| compound | symmetry | case | observed | theory | long-wavelength refractive index (IPA) | independent-particle birefringence Δn in the long-wavelength limit |
|---|---|---|---|---|---|---|
| K2GeTe4 | P21/c | gap: HSE06, wavelength: 589, thickness: 500 | - | r2SCAN with independent particles and HSE06's gap, at long wavelengths | 2.49 | 0.219 |
| Mg2Ge2As3P | C2 | gap: own, wavelength: 800, thickness: 500 | - | r2SCAN with independent particles and r2SCANh's gap, at long wavelengths | 3.01 | 0.061 |
| SnTi2O6 | P-31m | gap: HSE06, wavelength: 193, thickness: 500 | - | r2SCAN with independent particles and HSE06's gap, at long wavelengths | 2.26 | 0.142 |
| zeta-niobium pentoxide | - | gap: own, wavelength: 589, thickness: 500 | refractive index 2.64 (B, at 632.8 nm) | r2SCAN with independent particles and r2SCANh's gap, at long wavelengths | 2.32 | 0.184 |